Si5Sr3Tm2 (P21/m, #11) / r2SCAN / D_calc 4.86 g/cc / E_hull (compound itself excluded from the hull) 110 meV per atom / density of states at the Fermi level 0.27 per eV per atom
CrGeY6 (Pm, #6) / r2SCAN / D_calc 4.80 g/cc / E_hull (compound itself excluded from the hull) 162 meV per atom / cohesive energy E_c 4.16 eV per atom / density of states at the Fermi level 0.53 per eV per atom